Simulation summary

## C10H13NO4 (P-1)
r²SCAN+rVV10 results
average Bader volume per C atom: 8.1 Å³
average Bader volume per H atom: 5.9 Å³
average Bader volume per O atom: 16.5 Å³
average Bader volume per N atom: 13.3 Å³

## Ti6SiSb2 (P-62m)
DFT-r2SCAN results
G: 65.2 GPa
elastic modulus (E): 167 GPa
negative ratio of transverse to axial strain: 0.28
crystallographic density D<sub>x</sub>: 5.80 g/cm³
modulus of hydrostatic compression: 126 GPa
universal anisotropy index A^U: 0.08

## Rb2KCeCl6 (P21/c)
r²SCAN+U results
cell volume per atom: 34.4 Å3/atom

## BiIn<sub>3</sub>Ba (I4mm, tetragonal)
r²SCAN+rVV10 results
density of states at the Fermi level with spin-orbit coupling: 0.41 per eV per atom

## AgPd<sub>3</sub>Ba<sub>2</sub>Ge<sub>4</sub> (P-4m2, tetragonal)
DFT-r2SCAN results
formation energy from the elements: -0.57 eV per atom

## ZnPtNiZr (I-4m2, tetragonal)
DFT-r2SCAN results
cell volume per atom: 15.2 Å3/atom

## Sm5Ge3C (P63/mcm)
DFT-r2SCAN results
crystallographic density D<sub>x</sub>: 7.47 g/cm³

## La5Al2Sb (I4/mcm)
DFT-r2SCAN results
cell volume per atom: 31.6 Å3/atom

## C<sub>14</sub>H<sub>11</sub>NO<sub>2</sub>S (P-1, triclinic)
r²SCAN+rVV10 results
N-site V<sub>zz</sub>: 7.54 ×10²¹ V/m²
η of the EFG at N: 0.73
N quadrupolar coupling magnitude: 3.73 MHz
highest-frequency N NQR line: 3.48 MHz
S-site V<sub>zz</sub>: 3.78 ×10²¹ V/m²
η of the EFG at S: 0.22

## γ-In2Se3 (P61)
r²SCAN+rVV10 results
electron effective mass in the ab plane: 0.15 m₀
electron effective mass along the c axis: 0.18 m₀
measured: In2Se3 (phase not stated): electron mass 0.24 m_e

## Y<sub>2</sub>La<sub>2</sub>S<sub>3</sub> (C2/m, monoclinic)
r²SCAN+rVV10 results
centroid of the occupied S 3p PDOS (E<sub>F</sub> = 0): -4.97 eV

## Ti2Al3 (Fdd2)
DFT-r2SCAN results
bulk modulus B<sub>0</sub>: 118 GPa

## Zn<sub>2</sub>NbTi<sub>5</sub> (I4/mmm, tetragonal)
DFT-r2SCAN results
L*: 79
CIELAB a*: -1
b* (CIELAB color): 2
chroma (C*<sub>ab</sub>): 3

## iron mononitride (F-43m, cubic)
DFT-r2SCAN results
distance between the nearest iron and nitrogen atoms: 1.92 Å

## Pd3ZnIn2 (P4/mmm)
DFT-r2SCAN results
imaginary dielectric function ε<sub>2</sub> (interband only) at 3 eV: 8.5
imaginary dielectric function ε<sub>2</sub> (interband only) at 5 eV: 6.9

## Heusler GaMnIr<sub>2</sub>
DFT-r2SCAN results
cell volume per atom: 13.9 Å3/atom